Calculated properties

At the DFT-LDA level, a neutral antimony monovacancy in a sheet of AsSbSTe2 (biaxial strain ε_∥ = +1.6%, cell size 35 atoms) (remark: doubtful) shows an electron work function of 6.06 eV.
At the r²SCAN level, the (11-20) TiMoC2 surface [R-3m, #166] (film thickness 4.5 Å) shows an electron work function of 4.17 eV.
According to DFT-LDA, a sheet of C (remark: doubtful) has an electron work function of 4.55 eV.
At the GGA-PBEsol level, the (11-20) HfZrCN surface [R3m, #160] (film thickness 8.1 Å) shows an electron work function of 3.23 eV.
According to PBE+D3(BJ), a two-dimensional crystal of VSnS4 [C2/m, #12] (2-layer stack) has an electron work function of 5.97 eV.
At the DFT-LDA level, a (100) slab of MoP2 (molybdenum diphosphide) [C2/m, #12] (film thickness 3.7 Å) shows an electron work function of 4.73 eV.
At the GGA-PBEsol level, a (110) slab of PdF4 (palladium tetrafluoride) [I4_1md, #109] (film thickness 9.3 Å) shows an electron work function of 8.55 eV.
According to GGA-PBE, the (11-20) ordered Sc0.5In0.5N surface [R-3m, #166] (film thickness 4.9 Å) has an electron work function of 3.97 eV.
According to HSE, the (100) surface of marcasite-type RuSb2 [Pnnm] (12.0 Å film) (remark: doubtful: the step to a band edge, which was taken from another method's bands, may not hold here) has an electron work function of 4.78 eV.
At the GGA-PBE level, the (001) surface of TiTa2Si6 [C222] (19.8 Å film) shows an electron work function of 4.13 eV.
At the DFT-LDA level, the (100) surface of SrAg2AlSb [I4mm] (6.7 Å film) shows an electron work function of 3.76 eV.
At the r²SCAN level, the (11-20) PbGe2C surface [P-6m2, #187] (film thickness 9.8 Å) shows an electron work function of 4.06 eV.
According to r²SCAN, the (100) ordered TiSi0.5Ge0.5 surface [C2/m, #12] (film thickness 8.7 Å) has an electron work function of 3.70 eV.
According to DFT-LDA, the (11-20) AuAg3 surface [R-3m, #166] (film thickness 4.3 Å) has an electron work function of 4.68 eV.
According to GGA-PBE, the (11-20) PdAg3 surface [P-6m2, #187] (film thickness 7.1 Å) has an electron work function of 4.12 eV.
According to GGA-PBEsol, the (001) Zintl phase sodium thallide surface (film thickness 5.8 Å) has an electron work function of 2.89 eV.
According to GGA-PBEsol, the (110) Mo2Pt3Pd surface [Pmm2, #25] (film thickness 4.5 Å) has an electron work function of 5.19 eV.
At the GGA-PBEsol level, the (110) surface of rock-salt ZrN [Fm-3m] (11.4 Å film) shows an electron work function of 2.39 eV. Experimentally, ZrN (Fm-3m) has a work function of 3.9 eV.
According to GGA-PBE, the (11-20) surface of nickeline (NiAs) [P63/mmc] (11.0 Å film) has an electron work function of 4.89 eV.
According to GGA-PBEsol, a (100) film of Tl2PbSnTe4 (about 7 Å thick ({0001} on the underlying hexagonal axes), with Cs for the outermost Tl) has an electron work function of 1.56 eV.
At the PBE+D3(BJ) level, a sheet of AlSb [R-3m] (2 layers) shows an electron work function of 4.08 eV. In the lab, AlSb (zincblende, F-43m) shows a work function of 4.86 eV.
According to GGA-PBEsol, the (100) HfZr2Ti3N6 surface [C2/m, #12] (film thickness 9.3 Å) has an electron work function of 2.76 eV.
According to GGA-PBE, a (100) slab of ordered W0.5Mo0.5Si2 (~8 Å thick ({001} of the parent tetragonal lattice), outermost Si replaced by As) has an electron work function of 4.72 eV.
According to GGA-PBEsol, the (001) surface of InBi [P4/nmm] (4.9 Å film) has an electron work function of 4.56 eV.